First-principles data

With r²SCAN+rVV10, we obtain for In_5 on clean TiN(100) (most stable structure located, not reacted with the substrate) (remark: this method missed its lab check; a larger cell may hold a lower, longer shape) an Eb = [n E_adatom/slab − E_cluster/slab − (n − 1) E_slab]/n of 0.59 eV, an E_detach (one atom to an isolated adatom) of 0.44 eV, an E_bind per atom, free-atom reference (positive = stable) of 2.51 eV and an energy cost of dividing into two surface-bound clusters with 3 and 2 atoms of 0.67 eV.
Calculations on a Hf atom (bonded to 6 O at 1.99 to 2.24 Å and 1 Cl at 2.90 Å; bonded to the added Cl; 3.0 Å into the amorphous HfO2 from the electrode's outer plane) at Cl on N's site (in the electrode's outer plane) in a stack of TiN(001)/a-HfO2/TiN(001) (+5.2 O/nm²) with r2SCAN (remark: one small model of the interface; the stack has a lower, rebuilt form; includes a wider rearrangement of the stack; atoms move off their sites) yield a Bader partial charge q of hafnium (ground state) of 2.69 e and an electron accumulation on the atom upon its core ionization, counted over bands within approx. 1 eV of the Fermi level of 0.31.
With r2SCAN, we obtain for an In atom (bonded to 6 O; 3.77 Å from the defect) at an O vacancy holding two H (charge 0; as two H on metals; the missing O was bonded to 3 In; nearest metals In at 2.0 Å, In at 2.2 Å, In at 2.5 Å, Zn at 2.6 Å and In at 3.6 Å) in In-Ga-Zn oxide (amorphous, 3:1:1 metal atomic ratio) (remark: not checked against measurements; a learned potential made the glass; with the core hole its sign may differ) an initial-state chemical shift of the In 1s binding energy from its mean in the defect-free film of 0.13 eV and an initial-state indium 1s core-electron binding energy minus that of the same atom without the defect of -0.03 eV.
Calculations on a surface O atom (bonded to H and Si, and to Hf of the adsorbate; donating an H bond to O; level with the adsorbate-free surface's top heavy atom) beside the adsorbed product of the step O-HfCl3* + H2Se → O-HfCl2(SeH)* + HCl (earlier: HfCl4 binds at O-H and loses Cl as HCl) on SiO2(101) (α-cristobalite, single SiOH: 4.9 nm⁻²) (surface coverage 0.61 nm⁻²) with r²SCAN on r²SCAN+rVV10 geometries (remark: the product may have lower forms) yield a ground-state partial charge on O from Bader analysis of -1.48 e and a final-state partial charge on O from Bader analysis, including the charge of the core hole of -1.05 e.
With optB88-vdW//r²SCAN+rVV10, we obtain for the reaction Ru(EtCp)2 → C14H17Ru* + H* (by C-H scission; Ru(EtCp)2 = bis(ethylcyclopentadienyl)ruthenium) at a full inhibitor layer of methoxytrimethylsilane (bound by SiMe3(OMe) → SiC4H11O* + ½ H2; 2.5 per nm²) on clean ruthenium (0001) surface (cell footprint 1.57 nm²) (remark: not checked against measurements) a reaction energy to the adsorbed products, relative to the separated reactants of -0.27 eV.
Calculations on the reaction H2* → 2 H* on Al-terminated θ-CuAl2(001) precovered with 2.7 (Cp) per nm² (1.83 nm² of surface per periodic cell) with harmonic transition-state theory on RPBE//rev-vdW-DF2 yield a log10 k_fwd (s⁻¹) at 200 °C of -3.0, a log10 k_fwd (s⁻¹) at 300 °C of -0.6, a log10 k_fwd (s⁻¹) at 400 °C of 1.0, a log10 of the site-normalized backward rate constant in s⁻¹ at unit coverages, 300 °C of 3.3 and a log10(sr) at 300 °C, with sr the reactive sticking coefficient without blocking by the layer of -14.1.
Calculations on an O atom (bonded to 1 In, 1 Ga and 1 Zn; 2.55 Å from the defect) at interstitial H (charge -1; as H on metal; nearest metals Ga at 1.6 Å, Zn at 2.3 Å, Zn at 2.5 Å, In at 3.1 Å and Ga at 3.1 Å) in amorphous InGaZnO4 (cooled at 270 K/ps) with r2SCAN (remark: such values missed their lab check; a learned potential made the glass; usually not the lowest form at this charge; the sign means little, as η is near 1) yield a C_Q (e²qQ/h) of ¹⁷O of -3.71 MHz and a quadrupolar asymmetry parameter ηQ of 0.93.
Calculations on the reaction [C6H5N]H* + MoO2Br2 → [C6H5N]MoO2Br* + HBr at a full inhibitor layer of aniline (bound by aniline → C6H6N* + ½ H2; 2.6 per nm²) on clean molybdenum (110) surface (cell footprint 1.54 nm²) with r²SCAN+rVV10 yield a d(H–Br) of the reacting pair at the TS of 1.54 Å, a d(Mo–N) of the reacting pair at the TS of 1.88 Å, a d(N–H) of the reacting pair at the TS of 1.63 Å and a d(Mo–Br) of the reacting pair at the TS of 3.88 Å.
Calculations on a C atom (in C2H6Si; bonded to 3 H and Si; one of 2 alike) of the adsorbed product of the step O-H* + O-SiMe2(NMe2)* → (O)2SiMe2* + HNMe2 (earlier: SiMe2(NMe2)2 binds at O-H and loses NMe2 as HNMe2) on hydroxylated α-Al2O3(0001) slab carrying 15.3 bridging OH groups per square nanometer of surface (surface coverage 0.73 nm⁻²) with PBEsol ΔSCF on r²SCAN+rVV10 geometries (remark: its lab check passed, but had no case like this; the product may have lower forms) yield a C 1s core-electron binding energy (CEBE) from the adsorbate-free substrate's vacuum level on a scale anchored to one measured line of 288.17 eV.
With r²SCAN+rVV10//rev-vdW-DF2, we obtain for SiClI3 adsorbed on Ni-terminated δ-Ni2Si(100) (axes b < a < c) (remark: the same calculation in rev-vdW-DF2 missed its lab check on binding energies; some starts fell apart, so it may be short-lived) a harmonic ΔG_ads at 200 °C, 10 Pa of -0.70 eV, a harmonic ΔG_ads at 300 °C, 10 Pa of -0.42 eV and a harmonic ΔG_ads at 400 °C, 10 Pa of -0.16 eV.
With r²SCAN-D4//PBE0-D3(BJ), we obtain for the gas-phase reaction Sb(iBu)Cl2 → SbCl2 + iBu a bond-breaking enthalpy at 298 K of 217.1 kJ mol⁻¹.
Calculations on the aqueous [MoOF4(OH)]²⁻ ion (octahedral coordination, spin doublet) with B3LYP-D4/C-PCM with no outer waters yield a highest harmonic frequency of 3768 1/cm.
With PBE0-D3(BJ)//ωB97X-D3(BJ), we obtain for the gas-phase dissociative electron attachment e⁻ + AlF3(PMe3) → AlF3⁻ + PMe3 (remark: not checked against measurements) a thermochemical threshold at 0 K of 0.57 eV.
With r²SCAN ΔSCF on HSE06 geometries, we obtain for a Si atom (bonded to 2 O at 1.63 to 1.64 Å, 1 Ge at 2.32 Å and 1 Si at 2.34 Å; 0.8 Å into the Si0.25Ge0.75 from the interface) in a stack of SiO2 on unstrained Si0.25Ge0.75(001) (remark: atoms' shifts narrowly missed their lab check; one small model of the interface; the alloy is an ordered stand-in; the frozen core made Si's shifts 12% too large in test molecules) a Si 2p binding energy shift relative to the average inside the Si0.25Ge0.75 layer of 1.46 eV.
Calculations on polar orthorhombic (Pca21) Hf0.5Zr0.5O2 with Ce on 9.38% of the cation sites (stress-free, Zr15Hf14Ce3O64 SQS supercell, one configuration) with LDA (remark: not checked against measurements) yield a mean optical dielectric constant of 5.58.
With transition-state theory on rev-vdW-DF2//r²SCAN+rVV10, we obtain for methoxo(methyl)bis(methylcyclopentadienyl)hafnium adsorbed on a full inhibitor layer of butanethiol (bound by BuSH + OH* → C4H9S* + H2O; 3.3 per nm²) on amorphous HfO2 surface with an OH density of 6.7 nm⁻² (cell footprint 1.19 nm²) (remark: not checked against measurements; one patch of a glass that a learned potential made; with estimated vibrations) a molecular desorption activation energy from the local Arrhenius slope at 250 °C of 0.81 eV, a log10 of the rate coefficient for molecular desorption in s⁻¹ at 150 °C of 9.1, a log10 of the rate coefficient for molecular desorption in s⁻¹ at 250 °C of 11.0 and a log10 of the rate coefficient for molecular desorption in s⁻¹ at 350 °C of 12.2.
With LAK + Landauer transport, we obtain for asymmetric CSL boundary of fcc Cu with an S interstitial, Σ75, 52.2°, (3 -4 0)/(2 -11 10) (stability rank 1 (of 62 sites, from the most stable down) by ML interatomic potential, 1.04 solute atoms per nm² of area) (remark: the same calculation in r2SCAN missed its lab check on pure metals' clean boundaries; the solute changed the boundary's structure) an increase in resistance-area product over the clean boundary of 0.114 fΩ m², an area-normalized resistance of 0.316 fΩ m², a mean electron reflection probability of 26.9 % and an areal Landauer conductance of 0.8521 ×10¹⁵ S/m².
Calculations on the reaction H(surface) + HF(g) → F(surface) + H2(g) on Si(110) with one H on every top Si atom after H→F exchange of 2.4 per nm² (simulation cell with a 1.25 nm² cross-section parallel to the surface) with RPBE//r²SCAN+rVV10 (remark: r2SCAN+rVV10 missed its lab check on metals) yield an average reaction energy from zero to this coverage of -0.84 eV and an incremental reaction energy, averaged from 0.8 per nm² up to this coverage of -0.83 eV.
With ωB97M-V/SMD//B3LYP-D4 with 12 explicit outer waters, we obtain for aqueous [SbCl3(OH)]⁻ (seesaw, singlet) a total IAO charge of the explicit outer hydration shell of -0.23 e.
Calculations on an ordered monolayer of the amine C4H11N (R-NH2 → RNH2*, R = butyl) on bare Co(0001) (3.81 molecules per nm², 1 per cell) with rev-vdW-DF2 (remark: this kind of calculation missed its lab check; such changes were mostly too negative) yield a work function shift relative to the uncoated surface of -2.58 eV.
Calculations on the gas-phase reaction Ge(NMe2)4 → GeH(NMe2)3 + MeN=CH2 with transition-state theory on r²SCAN-D4//PBE0-D3(BJ) (remark: not checked against measurements) yield a log10[k∞(200 °C)/s⁻¹] of -17.6, a log10[k∞(300 °C)/s⁻¹] of -12.1 and a log10[k∞(400 °C)/s⁻¹] of -8.2.
Calculations on a pair made of substitutional Al and a Nb vacancy in Nb (in the lowest-energy configuration along its migration path) with r2SCAN (remark: a rival form or path lies close; the same calculation in PBEsol missed its lab check) yield a minimum principal component of the elastic dipole tensor (positive = expansive) of -12.7 eV, a P2, elastic dipole tensor eigenvalue with P1 ≤ P2 ≤ P3 (positive for expansion) of -12.7 eV and a maximum eigenvalue of the elastic dipole tensor Pij (positive = expansive) of -9.2 eV.
Calculations on the Ga⁺ + SH⁻ ion-pair channel in electron collisions with gas-phase Ga(SH) with CCSD(T)//ωB97X-D3(BJ) (remark: not checked against measurements) yield a thermochemical threshold at 0 K of 7.26 eV.
With r²SCAN ΔSCF on r²SCAN+rVV10 geometries, we obtain for an F atom (bonded to Si; one of 2 alike) of intact adsorbed SiF2 on Ir(111), with a quarter layer of O in fcc hollows (2×2) (coverage 0.98 per nm²) (remark: not checked against measurements; a bond of the surface opens) a F 1s binding energy shift relative to F bonded to Si in gas-phase SiF2 (work function of the adsorbate-free surface added) of -2.75 eV, a ΔBE_initial(F 1s) vs. F bonded to Si in SiF2(g), with Φ of the adsorbate-free surface added of -0.59 eV and an electronic relaxation part of the work-function-corrected fluorine 1s XPS shift vs. F attached to Si in SiF2 vapour (Φ of the adsorbate-free surface added) of -2.16 eV.
With B3LYP-D4/C-PCM, we obtain for the fifth transition state in the aqueous cleavage of the Si-N bond of Si(NH2)2F-NHSiH3 (a cluster model of silicon nitride) by H3PO4 (1 further explicit water, etchant at 1 mol/L, associative path; at this point: H transfer) a d(Si–N) for the bond to the leaving group of 1.857 Å and a magnitude of the imaginary frequency ν‡ of 675 1/cm.
With r²SCAN+rVV10, we obtain for ferroelectric orthorhombic (Pca2_1) ZrO2(001) sandwiched between NiAl(110) electrodes under short-circuit conditions (8 cation planes thick, CsCl-type NiAl strained to fit the film, abrupt single-domain model, polarization counted from cubic fluorite, at the interface that the polarization points toward) (remark: not checked against measurements; the electrode is strained by up to 7.8%; an electrode reconstructed; the film reconstructed here) a height of the first electrode layer above the film's outermost cations of 2.65 Å, a rumpling of the electrode's first atomic plane of 1.79 Å, a total Bader charge in the interface-side half of the electrode slab of -0.99 e/nm², an average Bader charge per O atom in the film's outermost O layer of -1.47 e and a signed distance from the film's outermost cation plane to its outermost oxygen atom (outward positive) of 1.61 Å.
With HSE06 on r²SCAN+rVV10 geometries, we obtain for polar orthorhombic (Pca21) HfO2 with Si on 6.25% of the cation sites ((001) film, -1% biaxial strain, Hf30Si2O64 SQS cell, homogeneous polarization switching via the tetragonal phase) (remark: not checked against measurements; the tetragonal structure is distorted) a transition-state energy for polarization switching, relative to the initial polar state of 48.6 meV per formula unit.
Calculations on solid Ti(C12H24N3)2Cl2 (C12H24N3 has SMILES CC(C)N=C([N-]C(C)C)N1CCCCC1) (molecular crystal, space group P-1, 2 formula units per primitive cell) with r²SCAN-D4//rev-vdW-DF2 (remark: the same calculation in rev-vdW-DF2 missed its lab check on differences between like compounds) yield a static-lattice sublimation energy of 155.5 kJ mol⁻¹, a ΔH_sub(298 K) estimated as ΔE_static − 2RT of 150.5 kJ mol⁻¹ and a D4 London dispersion contribution to the sublimation energy (no vibrations) of 100.9 kJ mol⁻¹.
Calculations on Rh vacancy in Rh2Si (Pnma) (the 4c Rh site whose nearest neighbor is Si at 2.39 Å) with PBEsol + dilute-defect thermodynamics (remark: not checked against measurements) yield an effective energy of formation of the defect at low temperature, stoichiometric crystal of 1.56 eV.
Calculations on the gas-phase reaction SnMe3(OtBu) → SnMe3 + OtBu with PBE0-D3(BJ) yield an interatomic distance from tin to the oxygen atom of the leaving ligand in the reactant of 1.983 Å, a total Mayer-Wiberg bond order to the leaving ligand of 0.70, a relaxed force constant of the bond that breaks of 289 N/m, a Bader fragment charge of the leaving ligand before dissociation of -0.67 e and an electronic dissociation energy to frozen fragments of 351 kJ mol⁻¹.
Calculations on the reaction O-H* + Ru(EtCp)2 → O-Ru(EtCp)* + EtCpH (Ru(EtCp)2 = bis(ethylcyclopentadienyl)ruthenium) at a full inhibitor layer of (dimethylamino)trimethylsilane (bound by SiMe3(NMe2) + H* → SiC3H9* + C2H7N; 3.0 per nm²) on m-ZrO2(-111) hydroxylated with 4.5 bridging OH nm⁻² (surface cell area 1.33 nm², p = 10 Pa) with transition-state theory on rev-vdW-DF2//r²SCAN+rVV10 (remark: not checked against measurements; from a constrained structure, not a true saddle; with estimated vibrations) yield an Arrhenius activation energy of the reaction from the adsorbed state at 250 °C of 5.91 eV, a decadic logarithm of the rate coefficient in s⁻¹ for reaction out of the adsorbed state at 250 °C of -44.5 and a log10 of the reactive sticking probability at 250 °C of -58.9.
Calculations on gaseous Ir(EtCp)(cod) (name: (1,5-cyclooctadiene)(ethylcyclopentadienyl)iridium) with ωB97M-V without VV10//ωB97X-D3(BJ) yield a permanent electric dipole moment of 1.32 D.